Computed values

calcium silver arsenide CaAgAs (P-62m) by DFT (r2SCAN) => percent change of axes for 1 percent of volume (a) 0.35, percent change of axes for 1 percent of volume (c) 0.30